Crystal, System, Theory, SiF2(OH) kinetic energy perpendicular to the surface at 10.3 fs [eV], SiF2(OH) kinetic energy perpendicular to the surface at 20.8 fs [eV], SiF2(OH) kinetic energy perpendicular to the surface at 32.06 fs [eV], SiF2(OH) kinetic energy perpendicular to the surface at 46.43 fs [eV], SiF2(OH) kinetic energy perpendicular to the surface at 65.93 fs [eV], SiF2(OH) kinetic energy perpendicular to the surface at 91.43 fs [eV]
α-cristobalite SiO2(101) pre-covered with 4.9 F/nm² and then loaded with 3.7 HF/nm², "recoil ejection of SiF2(OH) from the surface, 13.49 eV center-of-mass recoil of SiF2(OH) along the outward normal, with its Si atom 1.03 Å below the highest atom and 1 Si-O bond to the substrate, cell area 1.63 nm², T = 0 K, one trajectory", r2SCAN molecular dynamics, 11.27, 8.63, 6.29, 3.96, 2.05, 1.20